Simulation summary

* As2 K8 Se1 (space group Immm, No. 71): hybrid DFT (HSE06) theoretical smallest direct gap 1.12 eV, theoretical band gap in the presence of spin-orbit coupling 1.06 eV